Calculated properties

r2SCAN+rVV10 run on (2×2)-O/Ru(0001), 0.25 ML in hcp hollow sites, band of the umbrella of CH3 bonded to Si (3 modes per cell) at the reacting site after the step SiMe3(NMe2) → SiMe3* + NMe2*, 1.0 nm² supercell (remark: such values missed their lab check in r2SCAN+rVV10; the product may have lower forms) finished: ω_harm (intensity-weighted mean) = 1264 cm-1, ω_harm (D in place of H) = 999 cm-1
optB88-vdW//rev-vdW-DF2 run on Si2H6(ads) → SiH3SiH2(ads) + H(ads) on Mo(110) at a F precoverage of 7.1 nm⁻², 1.12 nm² surface supercell (remark: the same calculation in rev-vdW-DF2 missed its lab check on clean surfaces' barriers; the layer rearranges into a higher form than its reference, and a lower one may exist) finished: energy of the activated complex relative to the reactant in the gas phase = -2.95 eV
r2SCAN+rVV10 run on α-cristobalite SiO2(101) slab bearing 4.9 single silanols (≡Si-OH) per square nanometer of surface, band of the O-H stretch of weakly hydrogen-bonded OH bonded to Si (the higher in wavenumber of 2 such; one mode per cell) at the reacting site after the step O-H* + RuCpEt(CO)2 → O-Ru(C5H5)(CO)2* + C2H6, 1.6 nm² supercell (remark: such values missed their lab check in r2SCAN+rVV10; the product may have lower forms; rough for a hydrogen-bonded group) finished: anharmonicity-corrected wavenumber (Morse model) = 3636 cm-1
binary-encounter-Bethe (BEB) theory on Hartree-Fock orbitals with an ωB97M-V threshold run on gaseous GaF2Br, name: bromodifluorogallium (remark: this method missed its lab check) finished: maximum total electron-impact ionization cross section = 7.64 Å²
DFT-PBEsol run on bare InP(110) surface, band of the symmetric Mo-O stretch of O bonded to In and Mo (one mode per cell) at the reacting site after the step MoO2Cl2 → MoO2Cl* + Cl*, 1.5 nm² supercell (remark: not checked against measurements; the product may have lower forms; rough, from few k-points) finished: sum of the two in-plane components of the infrared intensity per cell = 730 km/mol
r2SCAN+rVV10 run on otherwise hydrogen-terminated Si(110) surface, band of the bend of SiH bonded to three Si (4 modes per cell) beside the reacting site before the step AsH3(g) → AsH2* + H* (at two bonded surface atoms (bare Si and bare Si)), 1.3 nm² supercell (remark: not checked against measurements) finished: IR band intensity per simulation cell (electric field along the surface normal) = 2.4 km/mol
optB88-vdW//rev-vdW-DF2 run on reaction Sc(Me-amd)3* → Sc(CH3NC(CH3)NCH2)(Me-amd)2* + H* on Al/Sc-terminated Al3Sc(111) precovered with 2.0 Me-amd per nm², 2.03 nm² cell, Me-amd: N,N'-dimethylacetamidinate (remark: the same calculation in rev-vdW-DF2 missed its lab check on clean surfaces' barriers; the layer rearranges into a higher form than its reference, and a lower one may exist; any barrier to entering the layer is left out) finished: energy of the activated complex relative to the reactant in the gas phase = -0.15 eV
HSE06 on r2SCAN+rVV10 geometries run on wurtzite GaN alloyed with In at 16.7% of the cation sites, (0001) film, in-plane biaxial strain -2%, a single quasi-random Ga40In8N48 configuration, best (lowest) unconstrained path found for reversing P in 48 f.u. (remark: not checked against measurements) finished: energy barrier for polarization reversal = 119.2 meV per formula unit
PBEsol on r2SCAN geometries run on TaN in P-62m, Na migration by the vacancy mechanism, on Ta's site, paired with a vacancy of Ta (remark: the same calculation in r2SCAN missed its lab check; may not be converged with the cell's size) finished: extrinsic diffusion activation energy (fixed vacancy concentration) = 4.61 eV
optB86b-vdW on r2SCAN geometries run on CoSi2 in Fm-3m, palladium impurity atoms dissolved, element-rich limits at μi = μi(pure element) or where a vacancy formation energy reaches zero, other compounds neglected (remark: the same calculation in r2SCAN missed its lab check; this route is in doubt) finished: Q (V_Si mechanism, equilibrium, Co-rich, from the most stable site) = 2.91 eV, Si-rich equilibrium activation enthalpy of diffusion via V_Si, with its most stable site as the zero of energy = 4.92 eV
hybrid DFT (HSE06) run on wurtzite AlN in P63mc, Li_Al–Sc_Al complex, charge -1, spin 1/2, about Cs symmetry, nucleus: Li with 4 N at 1.95 to 2.29 Å, part of the defect, 2.29 Å from the atom with the most spin finished: p-orbital spin population in the atom's PAW sphere = 0.001 electrons
DFT-PBEsol run on single W adatom at a triangular-microfacet step edge (B step) on the (111) face of Ir (remark: the same calculation in r2SCAN+rVV10 missed its lab check on barriers; the adatom is metastable, as it's lower once it enters or rearranges the surface) finished: Ea for hopping on the upper terrace = 0.662 eV, hop barrier for an adatom attached at the step's foot, moving along the step = 1.062 eV, step-descent barrier by hopping, from the upper step edge = 0.662 eV, Schwoebel barrier for hopping over the step edge (descent saddle less terrace saddle) = 0.299 eV, activation energy for step descent via the exchange mechanism, starting at the upper edge = 0.380 eV, EES (exchange), descent saddle relative to terrace saddle = 0.018 eV
r2SCAN-D4//ωB97X-D3(BJ) run on encounter complex for gas-phase conversion of ZnCl2 and SiH(CH3)3 into ZnHCl and SiCl(CH3)3 by ligand exchange, S = 0 (remark: not checked against measurements) finished: enthalpy at 298 K with respect to the infinitely separated reactants = -40.5 kJ mol⁻¹
r2SCAN+rVV10 run on non-crystalline HfAl2O5, reaction Hf-O + H2 → Hf-H + H-O of one molecule with one Hf-O bond, single representative site, r(Hf–O) = 2 Å, 7 O on the attacked Hf, 1 Al + 2 Hf on the leaving O, angles to the bond 103°/121° (remark: this method missed its lab check on reaction energies; a learned potential made the glass; the search is unsure in glasses with a metal; the attacked bond doesn't fully break) finished: ΔrE relative to the infinitely separated molecule and glass, negative if exoergic = 1.63 eV
harmonic transition-state theory on RPBE//rev-vdW-DF2 run on Ti5Si3(0001), Si/Ti-terminated: cyclo[CCCHCHCH]* → cyclo[CCCCHCH]* + H* (remark: the program warned about an electronic state) finished: log10 of the forward rate constant in s⁻¹ at 200 °C = -0.9, log10 of the forward rate constant in s⁻¹ at 300 °C = 1.6, log10 of the forward rate constant in s⁻¹ at 400 °C = 3.3, log10(k_rev/s⁻¹) at 300 °C, per site at unit coverages = -5.9
B3LYP-D4/C-PCM run on second intermediate in the aqueous cleavage of the Si-Si bond of SiF2-Si on an edge of a ten-atom cage cut from silicon and capped with H, as on a (100) face (a cluster model of silicon) by OH⁻ with N(CH3)4⁺, 3 further explicit waters, etchant at 1 mol/L, its parts already together, associative path; at this point: with the bond broken and a new group on the center finished: Si(central)–Si(leaving) bond length = 4.219 angstrom, silicon–oxygen distance in the new bond = 1.622 angstrom, angle of the new bond relative to the bond to the leaving group = 40 degrees
r2SCAN+rVV10 run on clean Au(100) surface after uptake of 3.0 I atoms/nm², surface unit cell of 1.34 nm² finished: mean QTAIM (Bader) atomic charge of added I bonded to 2 Au = -0.11 e, mean I-Au bond distance for added I coordinated to 2 Au = 2.729 angstrom
DFT (r2SCAN) run on amorphous oxide of In and Ga in the atomic ratio 2:1, O atom (bonded to 2 In and 1 Ga; to 3 In and 1 Ga without the defect; 2.72 Å from the defect) at an O vacancy (charge 0; the missing O was bonded to 1 In and 2 Ga; nearest metals In at 1.5 Å, Ga at 1.9 Å, In at 3.2 Å, Ga at 3.2 Å and Ga at 3.4 Å) (remark: not checked against measurements; a learned potential made the glass; includes a lasting rearrangement of the glass; with the core hole its sign may differ) finished: initial-state ΔBE(O 1s) vs. the O mean in the defect-free film = -0.19 eV, initial-state O 1s core-level shift (CLS) from the same atom's binding energy in the pristine structure = -0.09 eV
DFT (r2SCAN) run on amorphous oxide of Ga and Zn in the atomic ratio 1:5, Ga atom (with a share of the trapped electrons; neighbours O at 1.89, 1.90 and 1.91 Å; nearest metal Zn at 2.59 Å; 1.6 Å from the defect) at an O vacancy with one H 2.5 Å away (charge -1; as H on metal; the missing O was bonded to 1 Ga and 3 Zn; the metals nearest to the vacant site are Ga at 1.6 Å, Zn at 1.6 Å, Zn at 1.7 Å, Zn at 2.5 Å and Ga at 3.2 Å) (remark: such values missed their lab check; a learned potential made the glass; metals trap two of the electrons, and in HSE06 such forms are almost never as stable as charge +1) finished: quadrupole interaction constant C_Q of the ⁷¹Ga nucleus = -19.4 MHz, quadrupolar asymmetry parameter ηQ = 0.55
harmonic transition-state theory on rev-vdW-DF2 run on splitting of adsorbed Rh(acac)(CO)2 into Rh(CH3C(O)CHC(CH2)O)(CO)2* and H* on Rh(111) with a preadsorbed Zn density of 15.9 per nm², 1.57 nm² cell, acac: acetylacetonate (remark: this method missed its lab check on clean surfaces' barriers; may be too fast, as any rise to the separated fragments isn't counted) finished: log10 of the forward rate constant in s⁻¹ at 200 °C = -1.1, log10 of the forward rate constant in s⁻¹ at 300 °C = 1.2, log10 of the forward rate constant in s⁻¹ at 400 °C = 2.7, log₁₀ of the surface reaction probability per collision from the gas phase at 300 °C = -9.2
PBEsol ΔSCF on r2SCAN+rVV10 geometries run on aminated monoclinic HfO2(001) slab with 3.8 NH2 and 3.8 OH per nm², both in bridge sites, F atom (in F5Mo; bonded to Mo; F-Mo 1.87 Å) of reacted MoF6 (split into F5Mo (on O) and F (on Hf)), areal coverage of 0.95 per square nanometer (remark: its lab check passed, but had no case like this; the surface is metastable, as it has a lower form; other products may be lower; less sure, as electrons probably drifted into a level that the hole pulls down) finished: F 1s core-level binding energy (CLBE, from the surface's pre-adsorption vacuum level, aligned to one measured peak) = 688.60 eV
DFT (r2SCAN) run on 2H-WS2 in P63/mmc, C on S's site next to C on S's site, 2H polytype, at the measured lattice, charge -1, D3h symmetry, local vibrational mode: the 4th highest of 5, shared by the defect's C and C finished: harmonic isotopic shift Δν of the doubly labelled ¹³C₂ defect relative to the ¹²C₂ defect = -17.0 cm-1
DFT (r2SCAN) run on AlOs in Pm-3m, In_Os center (remark: not checked against measurements) finished: solution energy of In relative to bulk In and bulk Os = 1.09 eV
DFT (r2SCAN) run on In-Ga-Zn oxide (amorphous, 1:4:1 metal atomic ratio), O atom (bonded to 3 Ga and 1 Zn; 3.95 Å from the defect) at interstitial H (charge +1; as a hydroxyl; nearest metals Ga at 2.4 Å, Zn at 2.5 Å, In at 2.6 Å, In at 2.8 Å and Zn at 3.4 Å) (remark: such values missed their lab check; a learned potential made the glass) finished: ¹⁷O quadrupolar coupling constant C_Q = 3.44 MHz, quadrupolar asymmetry parameter ηQ = 0.58